Simulation summary

When H3PO4-assisted hydrolysis of the Si–O bond in Si(OH)3-OSn(OH)3 (tin silicate cluster model) in aqueous solution (3 additional explicit water molecules, 1 M etchant, associative mechanism) is calculated with LC-ωPBE-D3(BJ)/SMD//B3LYP-D4 (remark: this method missed its lab check; in ωB97M-V/SMD it lies below a neighboring minimum, so is no barrier from that side; includes the metal's uptake of water; the metal may hold too few waters; forms with a further bridge, which can be much lower, were left out), the relative Gibbs energy of the third transition state (hydrogen transfer, 25 °C, separated reactants = 0) is -1.0 kJ/mol.
When an O atom (bonded to 2 In and 1 Ga at 1.89 to 2.19 Å) in amorphous In-Ga oxide (In:Ga = 1:2) (defect-free, quenched sample 5) is calculated with HSE06 on r²SCAN geometries (remark: such values missed their lab check; a learned potential made the glass), the NQCC C_Q for ¹⁷O is 4.02 MHz.